First-principles data

compound, space group, case, functional, remark, atomic p spin population ρp (PAW sphere) [electrons]
monoclinic zirconium(IV) oxide, P21/c, "substitutional Ga on the Zr site neighboring substitutional N on the O site (GaZr–NO), charge +1, spin 1/2, on the O site with 3 Zr at a mean 2.09 Å, about C1 symmetry, nucleus: O with 3 Zr at 2.03 to 2.19 Å, 2.84 Å from the atom with the most spin", HSE, this charge is never the stable one, 0.015
ferroelectric orthorhombic hafnium(IV) oxide, -, "substitutional Sc on the Hf site neighboring substitutional Ti on the Hf site (ScHf–TiHf), charge 0, spin 1/2, about C1 symmetry, nucleus: O with 3 Hf at 2.02 to 2.20 Å, 2.59 Å from the atom with the most spin", HSE, "a lower, rearranged state exists; the electron may be partly the host's own", 0.060
zinc monoxide (ZnO), -, "substitutional Ag on the Zn site neighboring a Zn vacancy (AgZn–VZn), charge 0, spin 1/2, about Cs symmetry, nucleus: O with 3 Zn at 2.01 Å, with the most spin", HSE, -, 0.695
C-type yttrium sesquioxide, -, "substitutional Ca on the Y site neighboring substitutional N on the O site (CaY–NO), charge -1, spin 1/2, on the Y site with 6 O at a mean 2.28 Å, about C1 symmetry, nucleus: N with 3 Y at 2.27 to 2.34 Å and 1 Ca at 2.51 Å, part of the defect and with the most spin", HSE, -, 0.521
rutile titanium(IV) oxide, P42/mnm, "substitutional Al on the Ti site neighboring an interstitial H atom (Al_Ti–H_i), charge +1, spin 1/2, about C1 symmetry, nucleus: O with 1 Al at 1.94 Å and 2 Ti at 2.14 to 2.16 Å, with the most spin", HSE, -, 0.701
sinoite (disilicon dinitride oxide), -, "N-on-O antisite neighboring an O-on-N antisite (NO–ON), charge +1, spin 1/2, about C1 symmetry, nucleus: N with 2 Si at 1.66 to 1.70 Å, part of the defect and with the most spin", HSE, -, 0.516
alpha-Al2O3, R-3c, "Si on Al's site next to Zr on Al's site, charge -1, spin 1/2, about C1 symmetry, nucleus: O with 2 Al at 1.71 to 1.75 Å and 1 Zr at 2.11 Å, 2.11 Å from the atom with the most spin", HSE, this charge is never the stable one, 0.023
aluminium nitride (AlN), -, "substitutional Hf on the Al site neighboring substitutional Hf on the Al site (HfAl–HfAl), charge 0, spin 1, about Cs symmetry, nucleus: N with 2 Al at 1.80 to 1.85 Å and 2 Hf at 2.06 Å, 2.06 Å from the atom with the most spin", HSE, the ground state is unsure, 0.035